Computed values

| Crystal | Symmetry | System | Functional | Remark | Defect formation energy [eV] |
|---|---|---|---|---|---|
| monoclinic KMnCl$_{3}$ | P2$_{1}$/m, No. 11 | neutral native Mn interstitial, 30-atom cell, μ$_{i}$ = μ$_{i}$(pure element) | PET-OMat-S (machine-learned potential) | not the ground state | 2.58 |
| HfZr2Pt4Sb4 | I-42m | neutral Hf interstitial, 33-atom cell, from the pure elements | DFT-PBEsol | - | 0.68 |
| rhombohedral ZnV$_{2}$O$_{4}$ | R3m, No. 160 | neutral vanadium on the Zn site (6-fold site), 28-atom cell, μ$_{i}$ = μ$_{i}$(pure element) | DFT-r2SCAN | doubtful: the run may have ended in a false, metastable or unconverged electronic or spin state | -1.92 |
| orthorhombic TiMo$_{3}$Se$_{8}$ | Pmm2, No. 25 | neutral Se vacancy (site 3 of 4), 48-atom cell, μ$_{i}$ = μ$_{i}$(pure element) | rVV10 | - | 2.85 |
| hexagonal Lu$_{5}$Ge$_{3}$C | P6$_{3}$/mcm, No. 193 | neutral C vacancy, 36-atom cell, μ$_{i}$ = μ$_{i}$(pure element) | PET-OMat-S (machine-learned potential) | - | -0.16 |
| trigonal CuAl$_{5}$ | P-3m1, No. 164 | neutral Cu on the Al site (site 3 of 3), Cu-rich case, periodic cell with 24 atoms | MACE-MPA-0 (machine-learned potential) | - | -0.11 |
| Ac4CoCl5 | C2/m | neutral Cl vacancy (6-fold site), 30-atom cell, from the pure elements | DFT-PBEsol | - | 3.97 |
| trigonal Ni$_{2}$Au$_{3}$CuSn$_{6}$ | P-3m1, No. 164 | neutral Cu on the Au site (next to 1 Cu, 1 Ni and 6 Sn), 36-atom cell, μ$_{i}$ = μ$_{i}$(pure element) | DFT-r2SCAN | - | 0.47 |
| monoclinic ScNiF$_{5}$ | C2/c, No. 15 | neutral Ni on the Sc site, 28-atom cell, μ$_{i}$ = μ$_{i}$(pure element) | WC | not the ground state; doubtful: it includes the strain energy of another functional's geometry | 9.99 |
| tetragonal AgCu$_{5}$P | P4/mmm, No. 123 | neutral Cu vacancy (11-fold site), 28-atom cell, μ$_{i}$ = μ$_{i}$(pure element) | r²SCAN+SOC | doubtful: it includes the strain energy of another functional's geometry | 0.55 |
| tetragonal TaNb$_{14}$Mo | P4/mmm, No. 123 | neutral Nb vacancy (site 2 of 5), 32-atom cell, μ$_{i}$ = μ$_{i}$(pure element) | SevenNet-l3i5 (machine-learned potential) | - | 2.47 |
| monoclinic TaW$_{3}$S$_{5}$Se$_{3}$ | Cm, No. 8 | neutral Se on the W site (site 2 of 3), 24-atom cell, μ$_{i}$ = μ$_{i}$(pure element) | r²SCAN+SOC | doubtful: it includes the strain energy of another functional's geometry | 4.85 |
| V$_{2}$Se$_{3}$ | - | neutral Se vacancy (site 3 of 3) in a sheet, V-rich case, periodic cell with 30 atoms | DFT-HSE06 | doubtful: it includes the strain energy of another functional's geometry | -0.01 |
| tetragonal SrGa$_{6}$ | P4/mmm, No. 123 | neutral native Sr interstitial, Sr-rich case, periodic cell with 28 atoms | DFT-PBEsol | doubtful | 3.14 |
| tetragonal RuNi$_{6}$Zn | P4/mmm, No. 123 | neutral interstitial H atom, 32-atom cell, μ$_{i}$ = μ$_{i}$(pure element) | OFR2 | doubtful: it includes the strain energy of another functional's geometry | -0.09 |
| BaCaN4 | C2 | neutral Ca interstitial, 24-atom cell, from the pure elements | DFT-PBEsol | - | 2.45 |